Computed values

Calculations on hexagonal Sr2Pt3Zn (P6_3/mmc) with r2SCAN yield an ε2 at 3 eV excluding the intraband (Drude) term of 13 and an ε2 at 5 eV excluding the intraband (Drude) term of 6.1.

Calculations on TiRe (Pm-3m) with r2SCAN yield an ε2 at 3 eV excluding the intraband (Drude) term of 18 and an ε2 at 5 eV excluding the intraband (Drude) term of 15.

With r2SCAN+rVV10, we obtain for La2GaSe (Cmcm) an ε2 at 0.5 eV excluding the intraband (Drude) term of 44, an ε2 at 0.75 eV excluding the intraband (Drude) term of 34, an ε2 at 1 eV excluding the intraband (Drude) term of 24, an ε2 at 1.25 eV excluding the intraband (Drude) term of 16, an ε2 at 1.5 eV excluding the intraband (Drude) term of 11 and an ε2 at 2 eV excluding the intraband (Drude) term of 11.

Calculations on tetragonal Au4SnBi2Sb (I4/mmm) with r2SCAN+rVV10 yield an ε2 at 3 eV excluding the intraband (Drude) term of 6.3 and an ε2 at 5 eV excluding the intraband (Drude) term of 3.2.

With r2SCAN, we obtain for ScRuZn (I4mm) an ε2 at 0.5 eV excluding the intraband (Drude) term of 1.5, an ε2 at 0.75 eV excluding the intraband (Drude) term of 4.7, an ε2 at 1 eV excluding the intraband (Drude) term of 11, an ε2 at 1.25 eV excluding the intraband (Drude) term of 22, an ε2 at 1.5 eV excluding the intraband (Drude) term of 21 and an ε2 at 2 eV excluding the intraband (Drude) term of 20.

Calculations on tetragonal Li4CoH6 (P4/mnc) with r2SCAN yield an ε2 at 0.5 eV excluding the intraband (Drude) term of 9.1, an ε2 at 0.75 eV excluding the intraband (Drude) term of 7.8, an ε2 at 1 eV excluding the intraband (Drude) term of 7.6, an ε2 at 1.25 eV excluding the intraband (Drude) term of 9.2, an ε2 at 1.5 eV excluding the intraband (Drude) term of 3.0 and an ε2 at 2 eV excluding the intraband (Drude) term of 0.90.

Calculations on orthorhombic Cu3GaGe (Pmmn) with r2SCAN yield an ε2 at 0.5 eV excluding the intraband (Drude) term of 75, an ε2 at 0.75 eV excluding the intraband (Drude) term of 47, an ε2 at 1 eV excluding the intraband (Drude) term of 53, an ε2 at 1.25 eV excluding the intraband (Drude) term of 38, an ε2 at 1.5 eV excluding the intraband (Drude) term of 34 and an ε2 at 2 eV excluding the intraband (Drude) term of 22.

With r2SCAN, we obtain for orthorhombic Rh2GeP (Pmc2_1) an ε2 at 3 eV excluding the intraband (Drude) term of 16 and an ε2 at 5 eV excluding the intraband (Drude) term of 12.